Calculated properties

slab model of the orthorhombic Pca21 Hf₀.₅Zr₀.₅O₂ (101) surface (free-standing, 8 cation layers), polar along c, alternating Hf/Zr cation planes, lateral lattice relaxed (areas as cut), bare surfaces named after the polarization direction as cut; HSE06 on r²SCAN+rVV10 geometries (remark: not checked against measurements; the film left that phase as it relaxed, and what it became depends on the search; the k-mesh can miss a band edge); ionisation energy (polarization's positive face): 7.82 eV; ionisation energy (polarization's negative face): 7.63 eV; electron affinity (polarization's positive face): 2.52 eV; electron affinity (polarization's negative face): 2.33 eV; calculated band gap (counting any surface states): 5.30 eV
slab model of the orthorhombic Pca21 HfO₂ (010) surface (free-standing, 6 cation layers), polar c axis, 1 O adsorbed as peroxide per 26 Å² cell on each surface; HSE06 on r²SCAN+rVV10 geometries (remark: this method missed its lab check; the k-mesh can miss a band edge); ionisation energy (from the bulk band edge, mean of both faces): 8.59 eV
m-ZrO₂ (010) slab in vacuum (P21/c, 6 cation layers), clean film held at +1.5% biaxial lattice strain; one-shot HSE06 on r²SCAN+rVV10 orbitals and geometries (remark: not checked against measurements; the k-mesh can miss a band edge); ionisation energy (mean of both faces): 8.79 eV; electron affinity (mean of both faces): 3.63 eV; calculated band gap (counting any surface states): 5.16 eV